We ran rev-vdW-DF2 on surface decomposition of NbF2* to NbF* + F* on the Si termination of NbSi2(10-12) (remark: the saddle has no imaginary mode on a rigid slab) and found that its Nb-F distance in the transition state (breaking bond) is 3.17 Å, its net Bader charge on the adsorbate in the transition state is -0.07 e and its zero-point correction to the forward barrier is -0.01 eV.